When AgPbOBr in P4/nmm (3 GPa) is calculated with rVV10 (remark: doubtful: the gap is so narrow that the bands may be crossed or inverted), the calculated band gap is 0.09 eV.